compound; symmetry; method; remark; result
Ba3Ge2N2; No. 11; r²SCAN+rVV10; -; "percent change in lattice parameter a per 1% change in volume 0.32; relative change in lattice constant b (%) for a volume expansion of 1% 0.42; percent expansion of the c axis for 1% volume expansion 0.24"
Sr2GaAlS5; No. 36; r²SCAN; signs depend on the cell's orientation; "linear electrooptic coefficient r13 (ionic term) 0.58 pm/V; linear electrooptic coefficient r51 (ionic term) 0.17 pm/V; linear electrooptic coefficient r42 (ionic term) -0.78 pm/V; linear electrooptic coefficient r23 (ionic term) 0.50 pm/V; linear electrooptic coefficient r33 (ionic term) -0.03 pm/V"
BiNi2O4; No. 227; r²SCAN; -; formation energy per atom -1.10 eV per atom
KAg2FeV2O8; P-3; r²SCAN+U; -; "1D u_rms(K) at 298 K 0.158 Å; 1D u_rms(Ag) at 298 K 0.119 Å; 1D u_rms(Fe) at 298 K 0.087 Å; 1D u_rms(V) at 298 K 0.081 Å; 1D u_rms(O) at 298 K 0.123 Å"